orthorhombic Cu1 In1 Pt14 in Amm2 / r2SCAN / electrons per atom (filled shells, Pt 5d) 9.0 / band centre from the Fermi level (filled shells, Pt 5d) -3.32 eV / electrons per atom (filled shells, Cu 3d) 9.8 / band centre from the Fermi level (filled shells, Cu 3d) -2.32 eV / electrons per atom (filled shells, In 5s) 1.1 / band centre from the Fermi level (filled shells, In 5s) -7.29 eV
tetragonal La1 S2 Y1 in P4/mmm / r2SCAN / mean Bader basin volume (La) 21.2 Å³ / mean Bader basin volume (Y) 16.7 Å³ / mean Bader basin volume (S) 27.9 Å³
orthorhombic Au2 Ba1 Ge1 Te4 in I222 / r²SCAN+rVV10 / states at Fermi level with spin-orbit coupling 0.04 per eV per atom
tetragonal Au1 Ta1 Ti1 in P4/nmm / r2SCAN / colour CIELAB (L*) 80 / colour CIELAB (a*) -1 / colour CIELAB (b*) 2 / colour CIELAB (C*) 2